Computed values

The V<sub>C</sub>-V<sub>C</sub> associate in 4H-silicon carbide (4H polytype, charge -1, spin 1/2, on the quasi-cubic site of C and the quasi-cubic site of C, about C1 symmetry, nucleus: C with 4 Si at 1.88 Å, 1.88 Å from the atom with the most spin) was studied in r2SCAN on HSE06 geometries (remark: in a test radical the isotropic part was over 25% off the all-electron value), where its carbon-13 contact hyperfine coupling equals 21.2 MHz and its axial component b of the carbon-13 hyperfine tensor (A∥ = a + 2b) equals 3.01 MHz.